Simulation summary

Q: What does r2SCAN+rVV10//rev-vdW-DF2 give for NH2 adsorbed on Ir(100) (periodic surface cell of 1.19 square nanometres)?
A: The average formation energy per adsorbate at a coverage of 0.8 nm⁻², relative to gas-phase NH3 and H2 is -1.22 eV, the average formation energy per adsorbate at a coverage of 3.4 nm⁻², relative to gas-phase NH3 and H2 is -1.19 eV, the average formation energy per adsorbate at a coverage of 5.0 nm⁻², relative to gas-phase NH3 and H2 is -1.10 eV, the average formation energy per adsorbate at a coverage of 6.7 nm⁻², relative to gas-phase NH3 and H2 is -1.03 eV, the average formation energy per adsorbate at a coverage of 7.6 nm⁻², relative to gas-phase NH3 and H2 is -0.89 eV and the average formation energy per adsorbate at a coverage of 8.4 nm⁻², relative to gas-phase NH3 and H2 is -0.76 eV.